Simulation summary

Calculations on the (110) surface of Sr2FeSbO6 (I4/m) (ending in O over FeSbO2, from the bulk band edges) with hybrid DFT (HSE06) yield an EA of 3.18 eV.
With DFT (r2SCAN), we obtain for a (110)-oriented monoclinic ordered CuGaTe0.5Se1.5 surface (C2) (top layer Se, then Ga and Se, from the bulk band edges) an EA of 4.56 eV.